Computed values

monoclinic RbIn<sub>3</sub>S<sub>5</sub> (P2/m, monoclinic), temperature: 300 K by r2SCAN+rVV10 -> lattice thermal conductivity within one 100 nm grain (a) 0.45 W/(m K), lattice thermal conductivity within one 100 nm grain (b) 1.5 W/(m K), lattice thermal conductivity within one 100 nm grain (c) 0.43 W/(m K)
trigonal Cd<sub>5</sub>TeSe<sub>4</sub> (P3m1, trigonal), temperature: 300 K by r2SCAN+rVV10 -> lattice thermal conductivity within one 100 nm grain (a) 2.2 W/(m K), lattice thermal conductivity within one 100 nm grain (b) 2.2 W/(m K), lattice thermal conductivity within one 100 nm grain (c) 1.3 W/(m K)
orthorhombic Ir<sub>2</sub>Si (Pnma, orthorhombic), temperature: 600 K by r²SCAN (remark: metallic, and in good metals electrons carry most of the heat; by r2SCAN, their part is 16 W/(m K) at 300 K; the lattice part leaves out scattering by electrons, so may be too high) -> lattice thermal conductivity within one 100 nm grain (a) 2.4 W/(m K), lattice thermal conductivity within one 100 nm grain (b) 3.1 W/(m K), lattice thermal conductivity within one 100 nm grain (c) 1.6 W/(m K)
monoclinic CaLaFeTaO<sub>6</sub> (Pc, monoclinic), temperature: 600 K by r2SCAN+U -> lattice thermal conductivity within one 100 nm grain (a) 1.7 W/(m K), lattice thermal conductivity within one 100 nm grain (b) 1.4 W/(m K), lattice thermal conductivity within one 100 nm grain (c) 1.6 W/(m K)